Calculated properties

According to r²SCAN, Zr2MoAl3 (R-3m) has a unscreened plasma energy of free electrons of 3.58 eV, a least unscreened plasma energy over polarisations of 3.00 eV, a lowest plasmon of 16.95 eV, a plasmonic quality −ε1/ε2 at 633 nm of 0.07, a sunlight absorbed by an opaque piece of 42 % and a daylight through a 10 nm film of 26 %.
According to r²SCAN+rVV10, RbLiSnAs2 (C2/m) has an electron mass (along b) of 0.073 m_e, an electron mass (at 12° from [101]) of 0.22 m_e and an electron mass (at 6° from [10−1]) of 0.34 m_e.